First-principles data

Ba_Si in N2OSi2 in Cmc2_1, #36 was studied in DD-RSH-CAM (remark: this charge state isn't settled), where its closest barium–oxygen distance, charge state +3 equals 2.29 Å, its barium displacement from the lattice site in the +3 charge state equals 2.40 Å, its closest barium–oxygen distance, charge state +2 equals 2.28 Å, its barium displacement from the lattice site in the +2 charge state equals 2.22 Å, its closest barium–oxygen distance, charge state +1 equals 2.34 Å and its barium displacement from the lattice site in the +1 charge state equals 2.27 Å.
Ba on Zr's site in ZrO2 in Pca21 was studied in HSE (remark: this charge state isn't settled), where its closest barium–oxygen distance, charge state +4 equals 2.46 Å, its barium displacement from the lattice site in the +4 charge state equals 0.43 Å, its closest barium–oxygen distance, charge state +1 equals 2.46 Å, its barium displacement from the lattice site in the +1 charge state equals 0.40 Å, its closest barium–oxygen distance, charge state -2 equals 2.33 Å and its barium displacement from the lattice site in the -2 charge state equals 0.17 Å.
Within r²SCAN, Ba_Zr in orthorhombic perovskite O3PbZr in Pbam, #55 (remark: this charge state isn't settled) is found to have a closest barium–oxygen distance, charge state -2 of 2.42 Å and a barium displacement from the lattice site in the -2 charge state of 0.39 Å.